| formula | symmetry | theory | S-wave velocity of the polycrystalline material [km s⁻¹] | elastic-constant Debye temperature TD [K] |
|---|---|---|---|---|
| Nb3V3Mo6Si4 | P1 | PET-MAD-S 1.6 (machine-learned potential) | 3.935 | 531.6 |